Computed values

| Crystal | Space group | Functional | Electrons per atom (filled shells, Ba 5p) | Band centre from the Fermi level (filled shells, Ba 5p) [eV] | Electrons per atom (filled shells, Rh 4d) | Band centre from the Fermi level (filled shells, Rh 4d) [eV] | Electrons per atom (filled shells, Sn 5s) | Band centre from the Fermi level (filled shells, Sn 5s) [eV] |
|---|---|---|---|---|---|---|---|---|
| BaRhSn3 | I4mm | r2SCAN meta-GGA | 6.0 | -13.53 | 8.6 | -2.27 | 1.5 | -7.10 |